Computed values

formula, symmetry, system, theory, remark, result
"amorphous multicomponent oxide with In, Ga and Zn cations in a mole ratio of 3:2:1", -, "O atom (bonded to 1 In, 1 Ga and 1 Zn at 1.84 to 2.07 Å), quenched sample no. 6, free of defects", HSE06 on r2SCAN geometries, such values missed their lab check; a learned potential made the glass, quadrupole coupling C_Q of ¹⁷O 3.98 MHz
clean wurtzite ZnO(101̄0), -, "ordered monolayer of the phosphonic acid C6H2F5O3P (R-PO(OH)2 → RPO3H* + H*, R = pentafluorophenyl, H* on a surface anion)", optB88-vdW on rev-vdW-DF2 geometries, "not checked against measurements; a small difference, which magnifies errors; at one density or more, protons moved, so the layer isn't quite the equation's product", "reaction energy per added molecule (on going from 2.39 to 2.98 per nm², negative if favourable) -3.9 eV; reaction energy per added molecule (on going from 2.98 to 3.98 per nm², negative if favourable) -2.8 eV"
gaseous Ru(OH)F5, -, -, PW6B95-D3(BJ)//ωB97X-D3(BJ), "the singlet is spin-contaminated, so the true gap may be twice this; spin-contaminated", energy of the singlet relative to the triplet 23.2 kJ/mol
the reaction MoO2Br2* → MoOBr2* + O* on Si-terminated tetragonal MoSi2(112) precovered with 4.0 N(CH3)2 per nm², -, 1.24 nm² cell, harmonic transition-state theory on r2SCAN+rVV10//rev-vdW-DF2, "the same calculation in rev-vdW-DF2 missed its lab check on clean surfaces' barriers; the surface itself rearranges; may be too fast, as any rise to the separated fragments isn't counted", log10 of the forward rate constant in s⁻¹ (200 °C) 9.8; log10 of the forward rate constant in s⁻¹ (300 °C) 10.4; log10 of the forward rate constant in s⁻¹ (400 °C) 10.8
AlH(CH3) adsorbed on Al/Ni-terminated NiAl(110) precovered with 2.4 acac per nm², -, "1.64 nm² cell, acac: acetylacetonate", rev-vdW-DF2, this method missed its lab check on clean surfaces, formation energy (against Al(s) and CH4(g)) -0.93 eV
clean rutile SnO₂(110), -, "ordered monolayer of the phosphonic acid C12H24F3O3P (R-PO(OH)2 → RPO3H* + H*, R = 12,12,12-trifluorododecyl, H* on a surface anion), 2.33 molecules/nm², 1 per cell", BEEF-vdW on rev-vdW-DF2 geometries, "this kind of calculation missed its lab check; sensitive to the slab's thickness; such changes were mostly too negative; protons moved, so the layer isn't quite the equation's product", "change in work function on coating (the step in the vacuum level, with no band bending) -0.81 eV"
"Si(111) bearing one H on each top Si atom, 5.2 per nm² of these then exchanged for Br", -, "one impact of a neutral 25 eV Ar atom, perpendicular incidence, path 0.73 Å from Br lying 2.2 Å above the top and 0.72 Å from Si lying at the top itself, slab temperature 0 K, depths referenced to the highest host atom, positive downward", r2SCAN molecular dynamics, "one trajectory, not a mean", distance from the projectile to its nearest atom (at 39.4 fs) 2.53 Å; distance from the projectile to its nearest atom (at 49.8 fs) 2.20 Å; distance from the projectile to its nearest atom (at 62.9 fs) 2.29 Å; distance from the projectile to its nearest atom (at 76.1 fs) 2.92 Å; distance from the projectile to its nearest atom (at 87.1 fs) 3.54 Å; distance from the projectile to its nearest atom (at 98.1 fs) 4.16 Å
"titanium-doped Hf₀.₇₅Zr₀.₂₅O₂, monoclinic P21/c polymorph, 6.25% cation-site doping", -, "zero stress, one Hf₂₃Zr₇Ti₂O₆₄ special quasirandom structure (SQS)", r2SCAN+rVV10, not checked against measurements, theoretical band gap (counting any defect levels) 3.37 eV
cyclo-CCCH₂CHCCCHCH adsorbed on Ir(100), -, -, r2SCAN+rVV10//rev-vdW-DF2, the same calculation in rev-vdW-DF2 missed its lab check, formation energy (against CH4(g) and H2(g)) 8.19 eV
"Si₃Ge:Sn (P-4m2, [Sn] = 1.9×10²⁰ cm⁻³, 0.521% of Si sites)", -, "ordered (non-random) alloy, ordered array of neutral dopants, site adjacent to 2 Si and 2 Ge atoms, undoped-host r2SCAN cell, site point group C2v, SOC off", TASK on r2SCAN geometries, "not checked against measurements; another form is close in energy, and other methods may prefer it", energy of the conduction valley at 0.33 of the way from Γ to Z relative to the band edge (undoped host) 0.254 eV; change on doping in the energy of the conduction valley at 0.33 of the way from Γ to Z relative to the band edge 0.000 eV
reaction Mo(cyclo[CCHCHCHCH])(Cp)* → Mo(Cp)* + cyclo[CCHCHCHCH]* on Si-terminated Mo5Si3(110), -, -, rev-vdW-DF2, this method missed its lab check, activation barrier from the adsorbed reactant 0.86 eV
gas-phase dissociative ionization e⁻ + Mg(SiMe3)Cl → Mg(SiMe3)⁺ + Cl + 2 e⁻, -, -, ωB97M-V//ωB97X-D3(BJ), not checked against measurements, thermochemical threshold energy at 0 K 10.59 eV
amorphous indium-zinc oxide (5:1 In:Zn), -, "O atom (bonded to 2 In and 2 Zn; 2.86 Å from the defect) at an O vacancy holding one H (charge +1; as H on metal; the missing O was bonded to 1 In and 2 Zn; nearest metals Zn at 1.8 Å, Zn at 1.9 Å, In at 2.0 Å, In at 3.2 Å and In at 3.7 Å)", r²SCAN, "not checked against measurements; a learned potential made the glass; without the cell's charged background, about 0.2 eV higher per unit of positive charge; with the core hole its sign may differ", initial-state O 1s binding-energy shift (relative to its element's mean in the defect-free film) -0.11 eV; initial-state O 1s binding-energy shift (relative to the same atom without the defect) 0.16 eV
(001)Si/Si₄O₅N₂ structure, -, "Si atom (bonded to 1 H at 1.58 Å, 1 O at 1.66 Å, 1 F at 1.70 Å and 2 Si at 2.34 to 2.39 Å; bonded to the added F; 0.9 Å into the Si from the interface) at a regular Si-Si bond with added F (charge -1; 1.0 Å into the Si from the interface) in a stack", r2SCAN ΔSCF on HSE06 geometries, atoms' shifts narrowly missed their lab check; one small model of the interface; atoms move off their sites; a bond of the stack has broken; the frozen core made Si's shifts 12% too large in test molecules, core-level Si 2p binding-energy shift (relative to the mean line inside the Si without the defect) 0.63 eV
gas-phase oxidative addition Pt(CH3)2(cod) + HF → PtH(CH3)2(cod)F, -, "cod: 1,5-cyclooctadiene", transition-state theory with Eckart tunneling on ωB97M-V//ωB97X-D3(BJ), this method missed its lab check on rates; a far lower saddle may exist; may be far slower at low pressure, "log10 of the reaction probability per collision (100 °C, high-pressure limit) -27.6; log10 of the reaction probability per collision (200 °C, high-pressure limit) -22.6; log10 of the reaction probability per collision (300 °C, high-pressure limit) -19.2; log10 of the reaction probability per collision (400 °C, high-pressure limit) -16.8"
hexagonal V₂AlC (vanadium aluminum carbide), #194, "Be diffusing by the vacancy mechanism, substituting for Al, as a complex with a vacant Al site", optB86b-vdW on r2SCAN geometries, the same calculation in r2SCAN missed its lab check, activation energy of diffusion at a fixed vacancy concentration 0.86 eV
amorphous indium-zinc oxide (1:1 In:Zn), -, "In atom (with a share of the trapped electrons; neighbours O at 2.13, 2.14, 2.15 and 2.45 Å; nearest metal Zn at 2.76 Å; 1.9 Å from the defect) at an O vacancy (charge 0; the missing O was bonded to 1 In and 2 Zn; nearest metals Zn at 1.4 Å, Zn at 1.7 Å, In at 1.9 Å, Zn at 3.4 Å and Zn at 3.5 Å)", r²SCAN, a learned potential made the glass, gain of s electrons in the atom's sphere (relative to the same atom without the defect) 0.05
a-Si₃N₄ with coverages of 4.3 nm⁻² for F and 4.3 nm⁻² for NH, -, "etch step (*N)2SiF2 + H(g) → (*N)SiHF2 + *N• (H• breaking the Si-N back bond, from the Si side; once the site has reacted with 1 HF), initial bond lengths of one Si at the site: Si–F 1.58, 1.58 Å and Si–N 1.72, 1.74 Å, 1.74 Å bond cleaved, 1.16 nm² cell", RPBE//r2SCAN+rVV10, "not checked against measurements; one patch of a glass that a learned potential made; one site of one small amorphous model; the surface is metastable, as it has a lower form", adsorption energy before reaction (negative if bound) 0.09 eV
BAs, F-43m, "under a constant hydrostatic tension of 2 GPa, in shear on (111) along [11-2], other stresses relaxed, stress and strain counted from the hydrostatic state", RPBE, -, true shear stress (at 1.4% shear strain) 1.50 GPa; true shear stress (at 3.5% shear strain) 3.65 GPa; true shear stress (at 7% shear strain) 6.95 GPa; true shear stress (at 10.5% shear strain) 9.86 GPa; true shear stress (at 14% shear strain) 12.2 GPa; true shear stress (at 17.5% shear strain) 14.0 GPa
adlayer of CuCp on Al/Cu-terminated θ-CuAl2(101), -, simulation cell of 1.41 nm² in the surface plane, r2SCAN+rVV10//rev-vdW-DF2, "not checked against measurements; may be far too high, as forms that rebuild the surface were set aside", "mean formation energy per adsorbate (5.0 per nm², against Cu(s), CH4(g) and H2(g)) 6.65 eV"
Sr-substituted polar orthorhombic Hf₀.₇₅Zr₀.₂₅O₂ with Sr on 6.25% of cation sites and 3.12% of the O sites vacant to compensate it, -, "no applied stress, one quasirandom Hf₂₃Zr₇Sr₂O₆₂ supercell, single-domain homogeneous reversal by way of the T phase (P4_2/nmc)", r2SCAN+rVV10, the tetragonal structure is distorted, volume per cation site (at the transition state) 33.97 Å³; theoretical band gap (at the transition state) 4.07 eV
amorphous indium-zinc oxide (1:2 In:Zn), -, "O atom (bonded to 4 Zn; 3.11 Å from the defect) at interstitial H (charge -1; as H on metal; nearest metals Zn at 1.6 Å, In at 2.2 Å, Zn at 2.4 Å, Zn at 3.1 Å and In at 3.3 Å)", LAK on r2SCAN geometries, such values missed their lab check; a learned potential made the glass; usually not the lowest form at this charge, quadrupole coupling C_Q of ¹⁷O 2.59 MHz
amorphous In-Ga-Zn oxide (In:Ga:Zn = 1:1:4), -, "Zn atom (bonded to 4 O at 1.89 to 2.35 Å), defect-free, quenched sample 6", r²SCAN, such values missed their lab check; a learned potential made the glass, quadrupole coupling C_Q of ⁶⁷Zn 34.6 MHz; field-gradient asymmetry η 0.75
gaseous CuCp(py), -, name: (cyclopentadienyl)(pyridine)copper, G0W0@ωB97X-D3(BJ)//ωB97X-D3(BJ), not checked against measurements, "binding energy of occupied level 19 (counted from the highest, with levels of like energy grouped) 18.6 eV; binding energy of occupied level 20 (counted from the highest, with levels of like energy grouped) 21.2 eV; binding energy of occupied level 21 (counted from the highest, with levels of like energy grouped) 21.4 eV; binding energy of occupied level 22 (counted from the highest, with levels of like energy grouped) 25.0 eV; binding energy of occupied level 23 (counted from the highest, with levels of like energy grouped) 25.7 eV; binding energy of occupied level 24 (counted from the highest, with levels of like energy grouped) 26.0 eV"
process Si(CH₃)₃(NHSiF₃) + HF → Si(CH₃)₃(NH₂) + SiF₄ in the aqueous phase, -, "undissociated solutes at 1 mol L⁻¹ in pure water, no explicit solvent molecules", PBE0-D3(BJ)/SMD//B3LYP-D4, checked against only a few measurements; the continuum hydrates HF too weakly, Gibbs energy of reaction at 25 °C -26.8 kJ/mol
freestanding (001)-oriented antipolar Pbca Hf₀.₅Zr₀.₅O₂ thin film with a thickness of 6 cation layers, -, "bare slab biaxially strained by +1.5%, Hf and Zr on alternating cation planes, indices based on a 10.0 × 5.2 × 5.1 Å unit cell", one-shot HSE06 on r2SCAN+rVV10 orbitals and geometries, not checked against measurements; it may have no barrier to the lower form; only metastable, "surface energy (mean of both faces, relative to the equally strained crystal) 1.63 J/m2; energy relative to the bulk monoclinic (P21/c) phase without strain 537.9 meV per cation"
formation of [Sc(H₂PO₄)₂(H₂O)₄]⁺ from [Sc(H₂PO₄)(H₂O)₅]²⁺ and H₂PO₄⁻ with release of H₂O in aqueous solution, -, "ligand, in any protonation state: phosphate", ωB97M-V/C-PCM//B3LYP-D4 with no outer waters, the same calculation in ωB97M-V/SMD missed its lab check, log10 of the binding constant at 25 °C 15.7
InAlP₂ (P-4m2) containing 1.4×10²¹ C atoms/cm³ in place of 12.5% of the In atoms, -, "chemically ordered alloy, neutral supercell dopants, host r2SCAN lattice constants, m site symmetry, SOC neglected", r²SCAN, "not checked against measurements; another form is close in energy, and other methods may prefer it", magnetic moment per dopant 1 μB; magnetic moment on C 0.35 μB; magnetic moment on C's neighbors 0.04 μB
amorphous indium-zinc oxide (1:5 In:Zn), -, "Zn atom (bonded to 4 O; 1.86 Å from the defect) at an O vacancy (charge +2; the missing O was bonded to 4 Zn; nearest metals Zn at 1.9 Å, Zn at 2.0 Å, Zn at 2.1 Å, Zn at 2.9 Å and Zn at 3.3 Å)", r²SCAN, such values missed their lab check; a learned potential made the glass, quadrupole coupling C_Q of ⁶⁷Zn 14.8 MHz; field-gradient asymmetry η 0.61
V_O–H pair near the amorphous Al₂O₃/β-Ga₂O₃(2̄01) heterointerface, -, 3.3 Å into β-Ga₂O₃ from interface 1, HSE06, one site in one model; a metastable level; the passivant doesn't stay bonded at the defect; this method missed its lab check, transition level above valence band of β-Ga2O3 (+3/+2) 3.09 eV; transition level above valence band of β-Ga2O3 (+2/+1) 1.30 eV
wurtzite AlN, P63mc, "Li on Al's site next to Si on Al's site, charge 0, spin 1/2, about C1 symmetry, nucleus: N with 3 Al at 1.88 to 1.89 Å and 1 Li at 2.36 Å, with the most spin", HSE06, -, net p spin on the atom (in its PAW sphere) 0.488 electrons
an O vacancy near the interface of Si2N2O on Si(001), -, "0.3 Å into the amorphous Si2N2O from interface 1, at a site bonded to 2 Si", HSE06, one site in one model; a metastable level; the carrier is trapped on other atoms nearby; not converged with the cell's size; this method missed its lab check; includes rebonding, mass-weighted displacement ΔQ between the charge states (+2/+1) 4.6 amu^½ Å